Cr_Zr in tetragonal ZrS (P4/nmm, no. 129) (on 1 of 16 sublattice sites) was studied in r2SCAN, where its a equals 3.602 Å, its c lattice constant equals 5.536 Å, its average distance from the impurity site to the 6 nearest atoms equals 2.663 Å and its relative variation of the volume per atom equals -0.158 %.
A (10-10)-oriented surface of trigonal In2PSb (P-3m1, no. 164) (6.9 Å thick film) was studied in PBEsol+D3(BJ) (remark: doubtful: it includes the strain energy of another functional's geometry), where its surface energy per unit area equals 0.89 J/m^2.
Within r2SCAN, tetragonal LiSn7Se8 (I4/mmm, no. 139) (dopants on mutually distant sites) is found to have a closest separation of the Li atom pair of 5.895 Å.
Within r2SCAN, Cs_K (12-fold site) in rhombohedral K8Na3Tl13 (R-3m, no. 166) (on 1 of 8 sublattice sites) is found to have a ΔE_sub of 0.24 eV.
Within HSE03, a (100)-oriented surface of monoclinic Cs2SrPb2Se4 (C2/m, no. 12) (8.3 Å thick film) is found to have a computed smallest direct gap of 2.090 eV.
Within MACE-MPA-0 (machine-learned potential), Cu_Ir (6-fold site) in cubic Mn4Ir7Ge6 (Im-3m, no. 229) (on 1 of 14 sublattice sites) (remark: not the ground state) is found to have a ΔE_sub of 1.67 eV.
Within r2SCAN, B substituting for Cu in Cu2HgSnTe4 (I-42m) (1 in 8) is found to have a ΔE_sub of 3.05 eV.
Ni_Pt in trigonal YPt2B (P3_212, no. 153) (on 1 of 18 sublattice sites) was studied in PBEsol, where its ΔE_sub equals 1.02 eV.
monoclinic MgZnSi2O6 (C2/c, no. 15) was studied in HSE06, where its computed max. energy gap near EF equals 5.998 eV and its computed E_gap (HOMO-LUMO) equals 5.998 eV.
Within r2SCAN, a neutral Ga vacancy (10-fold site) in CaNi4Ga8 (C2/m) (26-atom cell) is found to have an average DOS within approximately ±0.4 eV of the Fermi level of 0.401 states/eV per atom.
Within r2SCAN, Ca6TiO8 (Fm-3m) is found to have an a of 9.444 Å.
A (110)-oriented surface of tetragonal ScHfZn2 (P4/mmm, no. 123) (9.2 Å thick film) was studied in r²SCAN+SOC (remark: doubtful: it includes the strain energy of another functional's geometry), where its surface energy per unit area equals 1.61 J/m^2.
A (001)-oriented surface of B19 MoRh (14.3 Å thick film) was studied in HSE06 (remark: doubtful: it includes the strain energy of another functional's geometry), where its surface energy per unit area equals 2.36 J/m^2.
Within PBEsol, a (11-20)-oriented surface of rhombohedral Sn4GeTe5 (R-3m, no. 166) (8.8 Å thick film) is found to have an EA of 4.08 eV.
Nb_Hf in orthorhombic HfZr3N2 (Cmmm, no. 65) (on 1 of 4 sublattice sites) was studied in PBEsol, where its ΔE_sub equals 0.52 eV.
Within HSE06+D3(BJ), I_Te (next to 1 Mo and 2 Ta) in triclinic TaMo3Se6Te2 (P1, no. 1) (on 1 of 4 sublattice sites) is found to have an average DOS within approximately ±0.4 eV of the Fermi level of 0.167 states/eV per atom.